Computed values

compound & space group & case & functional & remark & result \\
\hline
C$_{8}$H$_{10}$N$_{14}$O$_{4}$ & P-1 & biaxial ε$_{∥}$ = -2%, (001) plane & PBEsol0 & - & calculated band gap 3.79 eV \\
AuPd$_{2}$Pt & P4/mmm & biaxial ε$_{∥}$ = +2%, (001) plane & hybrid DFT (HSE06) & doubtful & energy relative to the unstrained cell 4.806 meV/atom \\
W2SnSe4Te2 & P3m1 & - & DFT (LDA) & - & density of states within about 0.2 eV of the Fermi level 0.255 states/eV per atom \\
ZnCu$_{2}$GeSe$_{3}$Te & Cm & - & SevenNet-l3i5 (machine-learned potential) & - & bulk modulus 57 GPa \\
CrW$_{3}$O$_{12}$ & Cm & at a pressure of 10 GPa & DFT (r2SCAN) & - & volume 13.0 Å³/atom \\
AgScBaTe$_{3}$ & Cmcm & - & DFT (PBEsol) & doubtful: the gap is so narrow that the bands may be inverted & mean electron effective mass 0.64 m_e \\
C$_{4}$H$_{21}$NO$_{6}$ & P2$_{1}$/m & at a pressure of 2 GPa & HSE06+D3(BJ) & - & mean electron effective mass 0.89 m_e \\
Ca3Au2Zn2Sb4 & P-3m1 & +1.2% biaxial strain in the (0001) plane & DFT (PBEsol) & - & volume 25.1 Å³/atom \\
AuZnBa$_{6}$ & I4/mmm & - & PET-MAD-S 1.6 (machine-learned potential) & - & elastic constant C44 7.95 GPa; Poisson's ratio (Hill average) 0.283; longitudinal speed of sound in a polycrystal 2.212 km/s; transverse speed of sound in a polycrystal 1.217 km/s; elastic Debye temperature 112.1 K \\
InHgTeI & P3m1 & biaxial ε$_{∥}$ = -1.6%, (0001) plane & HSE06+D3 & - & lattice constant a 4.268 Å; lattice constant c 9.300 Å; density 6.450 g/cm³; mean distance to the nearest neighbour 2.789 Å; shortest distance from In to its first shell of neighbours 2.667 Å; longest distance from In to its first shell of neighbours 2.821 Å \\
Cs3NbO4 & Imm2 & - & vdW-DF & - & volume 27.6 Å³/atom \\
Sc3Sb2Te & P63/mmc & - & r2SCAN-L & - & density of states within about 0.4 eV of the Fermi level 0.461 states/eV per atom \\
Pt$_{2}$MnZr & I-4m2 & uud state & HLE17 & - & density of states within about 0.4 eV of the Fermi level 0.609 states/eV per atom; spin polarisation near the Fermi level -14.07 %; largest spin moment on one atom 4.049 μB \\
NbPtSTe3 & P3m1 & - & r2SCAN+rVV10 & - & formation energy -0.55 eV/atom \\
TaTiCo2 & P4/mmm & - & HLE17 & - & calculated band gap 0.00 eV \\
Ti$_{2}$PtPd & Pm & - & EAM (force field) & doubtful & lowest optical phonon at the zone centre (negative if imaginary) 64.91 cm⁻¹ \\